At the r²SCAN with HSE06's shift level, amorphous Si67N18O10B5 (density 2.483 g/cm³) (remark: a learned potential made the glass; this method failed a lab check: refractive index) shows a n (λ = 633 nm) of 3.483.
At the r²SCAN with HSE06's shift level, amorphous Si0.59C0.07H0.34 (density 2.000 g/cm³) (remark: a learned potential made the glass; this method failed a lab check: refractive index) shows a n (λ = 633 nm) of 3.558.
At the r²SCAN with HSE06's shift level, amorphous Si0.64N0.09H0.27 (density 2.093 g/cm³) (remark: a learned potential made the glass; this method failed a lab check: refractive index) shows a n (λ = 633 nm) of 3.349.
According to r²SCAN with HSE06's shift, amorphous In0.76Zn0.24O1.38 (remark: a learned potential made the glass) has a n (λ = 633 nm) of 2.162.
According to r²SCAN with HSE06's shift, amorphous ZnO-SnO2-In2O3 (41.1 mol% SnO2 and 11.1 mol% In2O3, balance ZnO) (remark: a learned potential made the glass) has a n (λ = 633 nm) of 2.099.
According to r²SCAN with HSE06's shift, amorphous Sn67Ga19Zn14 oxide (remark: a learned potential made the glass) has a n (λ = 633 nm) of 2.054.
At the r²SCAN with HSE06's shift level, amorphous In67Zn21Sn12 oxide (remark: a learned potential made the glass) shows a n (λ = 633 nm) of 2.148.
According to r²SCAN with HSE06's shift, amorphous SnO2-In2O3-HfO2 (molar ratio 72.6:11.7:15.6) (remark: a learned potential made the glass) has a n (λ = 633 nm) of 2.086.